DFT results

amorphous InGaZnO4 of low density (4.75 g/cm³), O atom (bonded to 2 Ga and 1 Zn at 1.82 to 1.99 Å), defect-free, quenched sample 3; LAK on r²SCAN geometries (remark: such values missed their lab check; a learned potential made the glass); C_Q (e²qQ/h) of ¹⁷O: 4.59 MHz